LaCuGa3 in I-4m2, #119 / r²SCAN / Ga 4s orbital occupancy per atom 1.0 / barycentre of the filled part of the Ga 4s band referenced to the Fermi energy -6.97 eV / Ga 4p orbital occupancy per atom 2.2 / barycentre of the filled part of the Ga 4p band referenced to the Fermi energy -3.14 eV
Pd3Bi2As in Cmc21, #36 / r²SCAN / Pd 4d orbital occupancy per atom 9.3 / barycentre of the filled part of the Pd 4d band referenced to the Fermi energy -3.38 eV / Bi 6s orbital occupancy per atom 1.8 / barycentre of the filled part of the Bi 6s band referenced to the Fermi energy -11.08 eV / Bi 6p orbital occupancy per atom 3.1 / barycentre of the filled part of the Bi 6p band referenced to the Fermi energy -3.38 eV
AgAl2 in P4/nmm, #129 / r²SCAN / Ag 4d orbital occupancy per atom 9.8 / barycentre of the filled part of the Ag 4d band referenced to the Fermi energy -5.52 eV / Al 3p orbital occupancy per atom 2.2 / barycentre of the filled part of the Al 3p band referenced to the Fermi energy -4.39 eV
HfVCu2Ge4 in P4mm, #99 / r²SCAN / Ge 4s orbital occupancy per atom 1.4 / barycentre of the filled part of the Ge 4s band referenced to the Fermi energy -9.15 eV / Ge 4p orbital occupancy per atom 2.9 / barycentre of the filled part of the Ge 4p band referenced to the Fermi energy -3.86 eV
BaScPt2Zn in I-4m2, #119 / r²SCAN / Ba 5p orbital occupancy per atom 6.0 / barycentre of the filled part of the Ba 5p band referenced to the Fermi energy -13.58 eV / Sc 3d orbital occupancy per atom 1.9 / barycentre of the filled part of the Sc 3d band referenced to the Fermi energy -2.72 eV / Pt 5d orbital occupancy per atom 9.2 / barycentre of the filled part of the Pt 5d band referenced to the Fermi energy -3.46 eV
MoNF3 in P-1, #2 / r2SCAN+rVV10 / Mo 4d orbital occupancy per atom 3.4 / occupied Mo 4d band centre relative to the VBM -3.83 eV / N 2p orbital occupancy per atom 3.6 / occupied N 2p band centre relative to the VBM -1.83 eV / F 2p orbital occupancy per atom 5.4 / occupied F 2p band centre relative to the VBM -3.41 eV
C14H10N2O5 in P21, #4 / r2SCAN+rVV10 / C 2p orbital occupancy per atom 2.7 / occupied C 2p band centre relative to the VBM -4.70 eV / H 1s orbital occupancy per atom 0.6 / occupied H 1s band centre relative to the VBM -5.89 eV / O 2p orbital occupancy per atom 4.5 / occupied O 2p band centre relative to the VBM -3.64 eV
CaRu2Sn2B in P4/mmm / r²SCAN / Ru 4d orbital occupancy per atom 7.5 / barycentre of the filled part of the Ru 4d band referenced to the Fermi energy -3.01 eV / Sn 5s orbital occupancy per atom 1.4 / barycentre of the filled part of the Sn 5s band referenced to the Fermi energy -8.48 eV / Sn 5p orbital occupancy per atom 2.9 / barycentre of the filled part of the Sn 5p band referenced to the Fermi energy -3.59 eV